The recoil ejection of GeCl from the surface of Cl-covered Si0.5Ge0.5(100)(2×1) (two Cl per dimer, one on each atom) (kick 25° from the outward normal at a random open azimuth to the group GeCl as a whole, which has 2 Ge-Ge and 1 Ge-Si bonds to the surface and whose Ge lies 2.05 Å below the highest atom, 1.22 nm² cell at 0 K, one trajectory after a recoil of 7.157 eV) was studied in r2SCAN molecular dynamics, where its backward pull on the GeCl unit 17.99 fs into the trajectory equals 2.91 eV/Å, its backward pull on the GeCl unit 34.51 fs into the trajectory equals 3.49 eV/Å, its backward pull on the GeCl unit 57.57 fs into the trajectory equals 1.43 eV/Å, its backward pull on the GeCl unit 85.19 fs into the trajectory equals 0.82 eV/Å, its backward pull on the GeCl unit 113.01 fs into the trajectory equals 0.64 eV/Å and its backward pull on the GeCl unit 148.78 fs into the trajectory equals 0.47 eV/Å.